Calculated properties

La6Ir3Au2 [C2/m], (001) slab, top layer a half layer of Au, then 3 La; r²SCAN; tensile surface stress averaged over directions 0.0 N/m
Sc2Te3 [Immm], (010) slab, top layer Sc2Te3, then Sc2Te3; r2SCAN+rVV10; tensile surface stress averaged over directions 0.7 N/m
LaPd2As2 [I4/mmm], (001) slab, top layer a half layer of La, then As; r²SCAN; tensile surface stress averaged over directions 1.0 N/m
Ge3SbSe6 [P21/m], (10-2) slab, top layer Se, then SbSe2; r2SCAN+rVV10; tensile surface stress averaged over directions 0.0 N/m
ZnNi4O8 [R-3m], (0001) surface, ending in half a plane of Zn over 4 O; r²SCAN; tensile surface stress averaged over directions -0.3 N/m
TmPdGa2 [Cmcm], (010) slab, top layer Tm, then 2 Ga; r²SCAN; tensile surface stress averaged over directions 0.8 N/m
brannerite-type MnV2O6 [C2/m], (10-1) slab, top layer O, then O and VO; r2SCAN+U; tensile surface stress averaged over directions 2.5 N/m
K3Ta2AsS11 [Cc], (010) slab, top layer a half layer of K, then S, a half layer of K and S; r²SCAN; tensile surface stress averaged over directions 0.0 N/m
Mg2Te3O8 [C2/c], (001) surface, ending in O over Te; r²SCAN; tensile surface stress averaged over directions 0.0 N/m
CaGa4 [I4/mmm], (001) slab, top layer a half layer of Ca, then Ga; r²SCAN; tensile surface stress averaged over directions 2.3 N/m
ScRh3 [Pm-3m], (110) slab, top layer a half layer of Rh, then ScRh; r²SCAN; tensile surface stress averaged over directions 1.9 N/m
Ba3SnO [Imma], (011) surface, ending in half a plane of O over Ba; r2SCAN+rVV10; tensile surface stress averaged over directions 0.0 N/m
YbAg [Pm-3m], (100) slab, top layer a half layer of Ag, then Yb; r²SCAN; tensile surface stress averaged over directions 0.2 N/m
Y4AlN3 [P63/mmc], (10-12) slab, top layer a half layer of Y, then N, Al, a half layer of Y, YN, a half layer of Y, Y, 2 N, N, Al, Y, a half layer of Y and YN; r²SCAN; tensile surface stress averaged over directions 2.0 N/m
CrBr2 [C2/m], (100) slab, top layer Br, then Cr; r2SCAN+U+rVV10; tensile surface stress averaged over directions 0.2 N/m
Sc5Si2Te [I4/mcm], (101) slab, top layer a half layer of Sc, then Sc and Si; r²SCAN; tensile surface stress averaged over directions 0.7 N/m
Cu2FeGeS4 [I-42m], (001) slab, top layer a half layer of Cu, then 2 S; r²SCAN; tensile surface stress averaged over directions -0.2 N/m
AgBi3O6 [P2/m], (10-1) slab, top layer a half layer of Bi, then 2 O; r²SCAN; tensile surface stress averaged over directions 0.2 N/m
cubic SrVO3, (211) slab, top layer a half layer of O, then SrVO; r²SCAN; tensile surface stress averaged over directions -0.5 N/m
TiNb4S8 [P63/mmc], (10-10) surface, ending in half a plane of Nb over 2 S, 2 S, TiNb2, 2 S, 2 S, 2 Nb and 2 S; r²SCAN; tensile surface stress averaged over directions 0.6 N/m
BiSbTe [Pnma], (210) slab, top layer Te, then Bi, Sb and Te; r2SCAN+rVV10; tensile surface stress averaged over directions -0.3 N/m
LaCoC2 [Cc], (010) slab, top layer C, then LaCoC; r²SCAN; tensile surface stress averaged over directions -0.1 N/m
ErNiB4 [Pbam], (100) surface, ending in B over B, ErNiB, B, B, ErNiB, B, B, B and B; r²SCAN; tensile surface stress averaged over directions 1.5 N/m
rhombohedral Sb2Se3, (01-111) slab, top layer Se (out of SbSe), then Sb (out of SbSe) and Se; r2SCAN+rVV10; tensile surface stress averaged over directions 0.2 N/m